Simulation summary

When Pb4NaS5 in No. 87 is calculated with r²SCAN+rVV10, the majority-minus-minority spin polarisation of the current is 0.00 %, the root-mean-square Fermi speed ⟨v_F²⟩^(1/2) is 4.53 10⁵ m/s, the minimum directional plasma frequency is 2.16 eV, the ρλ is 30.5 10⁻¹⁶ Ω m², the best-axis ρλ product is 17.7 10⁻¹⁶ Ω m² and the ρλ along the worst axis is 47.7 10⁻¹⁶ Ω m².

We ran vdW-DF-cx on SbS in No. 14 and found that its density is 4.60 g/cc, its decomposition energy (negative if stable) is 153 meV atom⁻¹ and its DOS at EF is 0.04 per eV per atom.